Calculated properties

Sr2SmCu2GaO7 (Ima2)
functional: r2SCAN shifted to the HSE06 gap
remark: 4f levels left out
photon energy at which the direct absorption coefficient reaches 1 μm⁻¹: 3.36 eV
calculated excess of the optical onset over the energy gap: 0.63 eV
photon energy at which the direct absorption coefficient reaches 10 μm⁻¹: 3.49 eV
direct absorption coefficient at 589 nm: 0.00 per μm
ideal PCE at 0.5 μm absorber thickness (direct transitions only): 1.5 %

triclinic V₂Cd₂CuO₈ (No. 2)
functional: r2SCAN shifted to the HSE06 gap
photon energy at which the direct absorption coefficient reaches 1 μm⁻¹: 3.65 eV
calculated excess of the optical onset over the energy gap: 0.06 eV
photon energy at which the direct absorption coefficient reaches 10 μm⁻¹: 3.65 eV
direct absorption coefficient at 589 nm: 0.00 per μm
ideal PCE at 0.5 μm absorber thickness (direct transitions only): 0.5 %

CuCd2(AsO4)2 (P-1)
functional: r2SCAN shifted to the HSE06 gap
photon energy at which the direct absorption coefficient reaches 1 μm⁻¹: 3.81 eV
calculated excess of the optical onset over the energy gap: 0.18 eV
photon energy at which the direct absorption coefficient reaches 10 μm⁻¹: 4.88 eV
direct absorption coefficient at 589 nm: 0.00 per μm
ideal PCE at 0.5 μm absorber thickness (direct transitions only): 0.2 %

orthorhombic BeKRbH₄ (No. 63)
functional: r2SCAN shifted to the HSE06 gap
photon energy at which the direct absorption coefficient reaches 1 μm⁻¹: 5.65 eV
calculated excess of the optical onset over the energy gap: 0.25 eV
photon energy at which the direct absorption coefficient reaches 10 μm⁻¹: 5.95 eV
direct absorption coefficient at 589 nm: 0.00 per μm
ideal PCE at 0.5 μm absorber thickness (direct transitions only): 0.0 %

orthorhombic GaCdRbF₆ (No. 74)
functional: r2SCAN shifted to the HSE06 gap
photon energy at which the direct absorption coefficient reaches 1 μm⁻¹: 7.26 eV
calculated excess of the optical onset over the energy gap: 0.92 eV
photon energy at which the direct absorption coefficient reaches 10 μm⁻¹: 7.72 eV
direct absorption coefficient at 589 nm: 0.00 per μm
ideal PCE at 0.5 μm absorber thickness (direct transitions only): 0.0 %

BaGa4O7 (C2/c)
functional: r2SCAN shifted to the HSE06 gap
photon energy at which the direct absorption coefficient reaches 1 μm⁻¹: 4.66 eV
calculated excess of the optical onset over the energy gap: 0.42 eV
photon energy at which the direct absorption coefficient reaches 10 μm⁻¹: 5.45 eV
direct absorption coefficient at 589 nm: 0.00 per μm
ideal PCE at 0.5 μm absorber thickness (direct transitions only): 0.0 %

monoclinic FeNa₂H₂F₈ (No. 12)
functional: r2SCAN+U shifted to the HSE06 gap
photon energy at which the direct absorption coefficient reaches 1 μm⁻¹: 2.79 eV
calculated excess of the optical onset over the energy gap: 0.13 eV
photon energy at which the direct absorption coefficient reaches 10 μm⁻¹: 4.14 eV
direct absorption coefficient at 589 nm: 0.00 per μm
ideal PCE at 0.5 μm absorber thickness (direct transitions only): 2.8 %

Na3La2SmS6 (C2/m)
functional: r2SCAN+rVV10 shifted to the HSE06 gap
remark: 4f levels left out
photon energy at which the direct absorption coefficient reaches 1 μm⁻¹: 3.76 eV
calculated excess of the optical onset over the energy gap: 0.51 eV
photon energy at which the direct absorption coefficient reaches 10 μm⁻¹: 3.82 eV
direct absorption coefficient at 589 nm: 0.00 per μm
ideal PCE at 0.5 μm absorber thickness (direct transitions only): 0.4 %

C14H18N6 (P-1)
functional: r2SCAN+rVV10 shifted to the HSE06 gap
photon energy at which the direct absorption coefficient reaches 1 μm⁻¹: 5.22 eV
calculated excess of the optical onset over the energy gap: 0.20 eV
photon energy at which the direct absorption coefficient reaches 10 μm⁻¹: 5.73 eV
direct absorption coefficient at 589 nm: 0.00 per μm
ideal PCE at 0.5 μm absorber thickness (direct transitions only): 0.0 %

VAsO2Cl (P21/m)
functional: r2SCAN+U shifted to the HSE06 gap
photon energy at which the direct absorption coefficient reaches 1 μm⁻¹: 4.08 eV
calculated excess of the optical onset over the energy gap: 0.30 eV
photon energy at which the direct absorption coefficient reaches 10 μm⁻¹: 5.33 eV
direct absorption coefficient at 589 nm: 0.00 per μm
ideal PCE at 0.5 μm absorber thickness (direct transitions only): 0.0 %

monoclinic C₁₀H₁₆Ga₂ (No. 14)
functional: r2SCAN+rVV10 shifted to the HSE06 gap
photon energy at which the direct absorption coefficient reaches 1 μm⁻¹: 4.68 eV
calculated excess of the optical onset over the energy gap: 0.24 eV
photon energy at which the direct absorption coefficient reaches 10 μm⁻¹: 4.94 eV
direct absorption coefficient at 589 nm: 0.00 per μm
ideal PCE at 0.5 μm absorber thickness (direct transitions only): 0.0 %

rhombohedral GdHIF (No. 166)
functional: r2SCAN+rVV10 shifted to the HSE06 gap
photon energy at which the direct absorption coefficient reaches 1 μm⁻¹: 4.49 eV
calculated excess of the optical onset over the energy gap: 0.12 eV
photon energy at which the direct absorption coefficient reaches 10 μm⁻¹: 5.03 eV
direct absorption coefficient at 589 nm: 0.00 per μm
ideal PCE at 0.5 μm absorber thickness (direct transitions only): 0.0 %

CaScO(AsO4) (C2/c)
functional: r2SCAN shifted to the HSE06 gap
photon energy at which the direct absorption coefficient reaches 1 μm⁻¹: 5.07 eV
calculated excess of the optical onset over the energy gap: 0.22 eV
photon energy at which the direct absorption coefficient reaches 10 μm⁻¹: 6.32 eV
direct absorption coefficient at 589 nm: 0.00 per μm
ideal PCE at 0.5 μm absorber thickness (direct transitions only): 0.0 %

PuNb2O8 (C2/m)
functional: r2SCAN shifted to the HSE06 gap
photon energy at which the direct absorption coefficient reaches 1 μm⁻¹: 3.38 eV
calculated excess of the optical onset over the energy gap: 0.17 eV
photon energy at which the direct absorption coefficient reaches 10 μm⁻¹: 4.38 eV
direct absorption coefficient at 589 nm: 0.00 per μm
ideal PCE at 0.5 μm absorber thickness (direct transitions only): 1.4 %

monoclinic Pb₅TeO₈ (No. 14)
functional: r2SCAN shifted to the HSE06 gap
photon energy at which the direct absorption coefficient reaches 1 μm⁻¹: 3.53 eV
calculated excess of the optical onset over the energy gap: 0.35 eV
photon energy at which the direct absorption coefficient reaches 10 μm⁻¹: 3.85 eV
direct absorption coefficient at 589 nm: 0.00 per μm
ideal PCE at 0.5 μm absorber thickness (direct transitions only): 1.2 %

orthorhombic NH₄VO₃ (No. 57)
functional: r2SCAN+rVV10 shifted to the HSE06 gap
photon energy at which the direct absorption coefficient reaches 1 μm⁻¹: 4.81 eV
calculated excess of the optical onset over the energy gap: 0.11 eV
photon energy at which the direct absorption coefficient reaches 10 μm⁻¹: 4.93 eV
direct absorption coefficient at 589 nm: 0.00 per μm
ideal PCE at 0.5 μm absorber thickness (direct transitions only): 0.0 %

tetragonal AlInNa₂S₄ (No. 82)
functional: r2SCAN+rVV10 shifted to the HSE06 gap
photon energy at which the direct absorption coefficient reaches 1 μm⁻¹: 3.86 eV
calculated excess of the optical onset over the energy gap: 0.09 eV
photon energy at which the direct absorption coefficient reaches 10 μm⁻¹: 4.60 eV
direct absorption coefficient at 589 nm: 0.00 per μm
ideal PCE at 0.5 μm absorber thickness (direct transitions only): 0.2 %

monoclinic Na₃TeCl₇ (No. 8)
functional: r2SCAN+rVV10 shifted to the HSE06 gap
photon energy at which the direct absorption coefficient reaches 1 μm⁻¹: 3.86 eV
calculated excess of the optical onset over the energy gap: 0.17 eV
photon energy at which the direct absorption coefficient reaches 10 μm⁻¹: 3.94 eV
direct absorption coefficient at 589 nm: 0.00 per μm
ideal PCE at 0.5 μm absorber thickness (direct transitions only): 0.1 %

monoclinic AlCsH₅As₃O₁₂ (No. 9)
functional: r2SCAN shifted to the HSE06 gap
photon energy at which the direct absorption coefficient reaches 1 μm⁻¹: 6.12 eV
calculated excess of the optical onset over the energy gap: 0.36 eV
photon energy at which the direct absorption coefficient reaches 10 μm⁻¹: 6.84 eV
direct absorption coefficient at 589 nm: 0.00 per μm
ideal PCE at 0.5 μm absorber thickness (direct transitions only): 0.0 %

monoclinic C₉H₆Cu₃O₉ (No. 11)
functional: r2SCAN+rVV10 shifted to the HSE06 gap
photon energy at which the direct absorption coefficient reaches 1 μm⁻¹: 4.03 eV
calculated excess of the optical onset over the energy gap: 0.15 eV
photon energy at which the direct absorption coefficient reaches 10 μm⁻¹: 4.86 eV
direct absorption coefficient at 589 nm: 0.00 per μm
ideal PCE at 0.5 μm absorber thickness (direct transitions only): 0.0 %

C14H8S4 (Cc)
functional: r2SCAN+rVV10 shifted to the HSE06 gap
photon energy at which the direct absorption coefficient reaches 1 μm⁻¹: 2.84 eV
calculated excess of the optical onset over the energy gap: 0.01 eV
photon energy at which the direct absorption coefficient reaches 10 μm⁻¹: 3.31 eV
direct absorption coefficient at 589 nm: 0.00 per μm
ideal PCE at 0.5 μm absorber thickness (direct transitions only): 5.9 %

monoclinic BeLi₄O₃ (No. 9)
functional: r2SCAN shifted to the HSE06 gap
photon energy at which the direct absorption coefficient reaches 1 μm⁻¹: 6.44 eV
calculated excess of the optical onset over the energy gap: 0.10 eV
photon energy at which the direct absorption coefficient reaches 10 μm⁻¹: 7.14 eV
direct absorption coefficient at 589 nm: 0.00 per μm
ideal PCE at 0.5 μm absorber thickness (direct transitions only): 0.0 %

RbCm(SO4)2 (P2/c)
functional: r2SCAN shifted to the HSE06 gap
photon energy at which the direct absorption coefficient reaches 1 μm⁻¹: 7.05 eV
calculated excess of the optical onset over the energy gap: 0.04 eV
photon energy at which the direct absorption coefficient reaches 10 μm⁻¹: 7.61 eV
direct absorption coefficient at 589 nm: 0.00 per μm
ideal PCE at 0.5 μm absorber thickness (direct transitions only): 0.0 %

monoclinic AgNaK₂F₄ (No. 10)
functional: r2SCAN shifted to the HSE06 gap
photon energy at which the direct absorption coefficient reaches 1 μm⁻¹: 5.38 eV
calculated excess of the optical onset over the energy gap: 0.85 eV
photon energy at which the direct absorption coefficient reaches 10 μm⁻¹: 7.39 eV
direct absorption coefficient at 589 nm: 0.00 per μm
ideal PCE at 0.5 μm absorber thickness (direct transitions only): 0.0 %

rhombohedral VNaK₃Cl₆ (No. 167)
functional: r2SCAN+U+rVV10 shifted to the HSE06 gap
photon energy at which the direct absorption coefficient reaches 1 μm⁻¹: 4.52 eV
calculated excess of the optical onset over the energy gap: 0.07 eV
photon energy at which the direct absorption coefficient reaches 10 μm⁻¹: 6.86 eV
direct absorption coefficient at 589 nm: 0.00 per μm
ideal PCE at 0.5 μm absorber thickness (direct transitions only): 0.0 %

Cs2LiBaBr5 (Cmc21)
functional: r2SCAN+rVV10 shifted to the HSE06 gap
photon energy at which the direct absorption coefficient reaches 1 μm⁻¹: 5.69 eV
calculated excess of the optical onset over the energy gap: 0.22 eV
photon energy at which the direct absorption coefficient reaches 10 μm⁻¹: 6.33 eV
direct absorption coefficient at 589 nm: 0.00 per μm
ideal PCE at 0.5 μm absorber thickness (direct transitions only): 0.0 %

orthorhombic LiBr·H₂O (No. 51)
functional: r2SCAN+rVV10 shifted to the HSE06 gap
photon energy at which the direct absorption coefficient reaches 1 μm⁻¹: 5.95 eV
calculated excess of the optical onset over the energy gap: 0.17 eV
photon energy at which the direct absorption coefficient reaches 10 μm⁻¹: 6.63 eV
direct absorption coefficient at 589 nm: 0.00 per μm
ideal PCE at 0.5 μm absorber thickness (direct transitions only): 0.0 %

triclinic C₁₀H₁₂CdCl₂CuN₄O₇ (No. 2)
functional: r2SCAN+rVV10 shifted to the HSE06 gap
photon energy at which the direct absorption coefficient reaches 1 μm⁻¹: 3.90 eV
calculated excess of the optical onset over the energy gap: 0.34 eV
photon energy at which the direct absorption coefficient reaches 10 μm⁻¹: 4.32 eV
direct absorption coefficient at 589 nm: 0.00 per μm
ideal PCE at 0.5 μm absorber thickness (direct transitions only): 0.3 %

Ca7CuPt2O12 (C2)
functional: r2SCAN shifted to the HSE06 gap
photon energy at which the direct absorption coefficient reaches 1 μm⁻¹: 3.23 eV
calculated excess of the optical onset over the energy gap: 0.05 eV
photon energy at which the direct absorption coefficient reaches 10 μm⁻¹: 5.07 eV
direct absorption coefficient at 589 nm: 0.00 per μm
ideal PCE at 0.5 μm absorber thickness (direct transitions only): 2.5 %

flinkite (Mn₃AsO₈H₄)
functional: r2SCAN+U shifted to the HSE06 gap
photon energy at which the direct absorption coefficient reaches 1 μm⁻¹: 3.02 eV
calculated excess of the optical onset over the energy gap: 0.04 eV
photon energy at which the direct absorption coefficient reaches 10 μm⁻¹: 3.39 eV
direct absorption coefficient at 589 nm: 0.00 per μm
ideal PCE at 0.5 μm absorber thickness (direct transitions only): 3.5 %

monoclinic OsNa₃O₄ (No. 13)
functional: r2SCAN shifted to the HSE06 gap
photon energy at which the direct absorption coefficient reaches 1 μm⁻¹: 2.85 eV
calculated excess of the optical onset over the energy gap: 0.06 eV
photon energy at which the direct absorption coefficient reaches 10 μm⁻¹: 2.89 eV
direct absorption coefficient at 589 nm: 0.00 per μm
ideal PCE at 0.5 μm absorber thickness (direct transitions only): 6.1 %

monoclinic CuCaF₅ (No. 14)
functional: r2SCAN shifted to the HSE06 gap
photon energy at which the direct absorption coefficient reaches 1 μm⁻¹: 3.75 eV
calculated excess of the optical onset over the energy gap: 0.08 eV
photon energy at which the direct absorption coefficient reaches 10 μm⁻¹: 4.13 eV
direct absorption coefficient at 589 nm: 0.00 per μm
ideal PCE at 0.5 μm absorber thickness (direct transitions only): 0.4 %